DFT results

r²SCAN run on a-In2O3, In atom (bonded to 5 O; 2.88 Å from the defect) at interstitial H (charge -1; as H on metal; nearest metals In at 1.9 Å, In at 2.7 Å, In at 2.9 Å, In at 3.1 Å and In at 3.2 Å) (remark: not checked against measurements; a learned potential made the glass; usually not the lowest form at this charge; without the cell's charged background, about 0.2 eV higher per unit of positive charge; with the core hole its sign may differ) finished: initial-state In 1s core-level binding energy shift relative to the In average in the defect-free film = -0.24 eV, initial-state indium 1s core-electron binding energy minus that of the same atom without the defect = 0.04 eV
HSE06-D3(BJ)//r²SCAN+rVV10 with a ωB97M-V cluster correction run on H-terminated Ge(111) (one H per surface Ge atom), etch step (*Ge)GeH(OH)2 + HCl(g) → *GeH + GeHCl(OH)2(g) (HCl breaking the last Ge-Ge back bond), in-plane cell area of 1.25 nm² (remark: r2SCAN+rVV10 missed its lab check on barriers) finished: ΔE‡ relative to the adsorbed reactants = 1.68 eV, saddle-point energy relative to the separated-reactant asymptote = 1.36 eV, reverse activation barrier with respect to the adsorbed final state = 1.74 eV